Calculated properties

trigonal CsTlTe (11$\bar{2}$0) surface (P3m1), 12.4 Å thick layer
functional: r2SCAN+SOC
surface formation energy: 0.13 J/m^2

monoclinic Rb$_2$Na$_2$ThO$_4$ (C2/m), lead atom occupying a sodium lattice site (Pb$_{Na}$), substituted fraction x = 1/6
functional: mBEEF
total spin moment m$_s$ of the cell: 1 Bohr magnetons
maximum local spin moment: 0.026 Bohr magnetons

tetragonal Pt$_3$Cu$_4$ (001) surface (I4/mmm), 12.1 Å thick layer
functional: optB88-vdW
calculated VBM–CBM gap: 0.00 eV

monoclinic Sc$_3$AsTe$_3$ (P2$_1$/m)
functional: r2SCAN meta-GGA
volume per atom: 27.1 Å³/atom

ilmenite MgSnO$_3$
functional: SevenNet-0 (machine-learned potential)
bulk elastic modulus: 138 GPa

TaPt$_2$, (001) film, with a thickness of about 10 Å
functional: WC
work function Φ: 4.76 eV

monoclinic RbSc$_5$Te$_7$Se (Cm)
functional: PET-OMat-S (machine-learned potential)
arithmetic mean of the Voigt and Reuss shear moduli: 18.00 GPa
E$_{VRH}$: 45.01 GPa
highest Γ-point phonon frequency of the simulation cell: 261.9 cm-1
enthalpy of mixing ΔH$_{mix}$ from the C2/m end members RbSc$_5$Te$_8$ and RbSc$_5$Se$_8$: -3.188 meV atom⁻¹
ν$_H$: 0.250
polycrystalline longitudinal elastic wave velocity v$_l$: 3.347 km s⁻¹

orthorhombic Zr$_2$TaNb$_3$N$_2$ (Imma)
functional: HSE06 hybrid DFT
volume per atom: 15.2 Å³/atom

orthorhombic Sc$_2$NiAs (Amm2)
functional: MACE-MPA-0 (machine-learned potential)
arithmetic mean of the Voigt and Reuss shear moduli: 52.16 GPa
E$_{VRH}$: 133.3 GPa
ν$_H$: 0.278
polycrystalline longitudinal elastic wave velocity v$_l$: 5.706 km s⁻¹
shear sound speed (polycrystalline): 3.163 km s⁻¹
Debye characteristic temperature from elastic data: 401.8 K

La6GeP2Te3 (P-1), neutral La vacancy (next to 2 Ge, 1 P and 3 Te), 36-atom cell
functional: r2SCAN meta-GGA
remark: doubtful: the average over energy may be far from the value at the Fermi level itself, and can even change the other way
electronic density of states near the Fermi level (within about 0.4 eV): 0.328 states/eV per atom

tetragonal Mg$_2$La$_3$In (110) surface (P4/mmm), 8.3 Å thick layer
functional: r2SCAN meta-GGA
surface formation energy: 0.81 J/m^2

monoclinic CaLaCuTe$_3$ (P2$_1$/m)
functional: HSE03
remark: doubtful
direction-averaged hole mass m$_h$ (harmonic mean): 0.555 m_0

L12 Ni$_3$Ge, antimony atom occupying a nickel lattice site (Sb$_{Ni}$), x_Sb = 4.17%
functional: DFT-LDA
electronic density of states near the Fermi level (within about 0.4 eV): 0.640 states/eV per atom

orthorhombic BaCaAl$_4$Se$_4$Te$_4$ (C222)
functional: r2SCAN meta-GGA
volume per atom: 31.1 Å³/atom

orthorhombic MgCdSTe (I2$_1$2$_1$2$_1$), neutral magnesium vacancy (V$_{Mg}$), 32-site supercell, all Δμ = 0 relative to the elemental phases
functional: r2SCAN+rVV10
ΔE$_f$: 4.64 eV

orthorhombic Zr$_3$GaN (Cmcm), hydrogen atom occupying a nitrogen lattice site (H$_{N}$), substituted fraction x = 1/6
functional: DFT (PBEsol)
electronic density of states near the Fermi level (within about 0.4 eV): 0.677 states/eV per atom